formula  space group  method  ΔHf [eV atom⁻¹]
GaMo2V3C4  No. 194  r²SCAN  -0.3
HfOsP  Pnma  LDA  -1.0